First-principles data

## rock-salt GeC, (001)-plane biaxial strain: +3%, cell clamped out of plane
GGA-PBEsol results
density of states within about 0.2 eV of the Fermi level: 0.455 states/eV per atom
mean Fermi velocity: 7.040 10⁵ m/s
energy relative to the unstrained cell: 21.36 meV/atom
mean in-plane stress, positive in tension: 11.38 GPa